First-principles data

With DFT (PBEsol), we obtain for YTi2Co in P21/m a theoretical energy gap of 0.0 eV. With HSE06 hybrid DFT, we obtain for the zirconium titanium telluride ZrTiTe2 in P-6m2 (2/2 superlattice) a theoretical energy gap of 0.0 eV.